Computed values

Pt<sub>2</sub>AuIn<sub>2</sub> in Immm by DFT-r2SCAN => computed band gap with spin-orbit coupling 0.00 eV
Fe<sub>2</sub>Pt<sub>9</sub>Ga in P4/mmm by DFT-r2SCAN => computed band gap with spin-orbit coupling 0.00 eV
Tl<sub>3</sub>Sc<sub>2</sub>CrTe<sub>6</sub> in C2/m by r²SCAN+rVV10 => computed band gap with spin-orbit coupling 0.00 eV
La2PdAu3In4 in P-4m2 by DFT-r2SCAN => computed band gap with spin-orbit coupling 0.00 eV
Ba<sub>5</sub>AuZn<sub>4</sub> in P4/mmm by DFT-r2SCAN => computed band gap with spin-orbit coupling 0.00 eV
Pd<sub>14</sub>CuSn in Amm2 by DFT-r2SCAN => computed band gap with spin-orbit coupling 0.00 eV
Mg<sub>3</sub>Pt<sub>2</sub>Hg in P4/mmm by DFT-r2SCAN => computed band gap with spin-orbit coupling 0.00 eV
ZnSnBiSb in R3m by DFT-HSE06 => computed band gap with spin-orbit coupling 0.00 eV
YIrAl<sub>4</sub> in Cmcm by DFT-r2SCAN => computed band gap with spin-orbit coupling 0.00 eV
Yb<sub>5</sub>Re<sub>2</sub>O<sub>12</sub> in C2/m by DFT-r2SCAN => computed band gap with spin-orbit coupling 0.00 eV
YAgAuZn in F-43m by DFT-r2SCAN => computed band gap with spin-orbit coupling 0.00 eV
Ba<sub>4</sub>Fe<sub>2</sub>WMoO<sub>12</sub> in C2 by DFT-HSE06 => computed band gap with spin-orbit coupling 1.59 eV